Simulation summary

HSE06 predicts that the (001) surface of BaTiS4 (C2/c) (11.1 Å film) has a VBM depth below vacuum of 5.8 eV. WC gives a CsCl-type KF(110) slab (11.2 Å film) a VBM depth below vacuum of 5.2 eV. Experiment gives KF (Fm-3m) an ionisation energy of 10.44 eV (photoelectric threshold).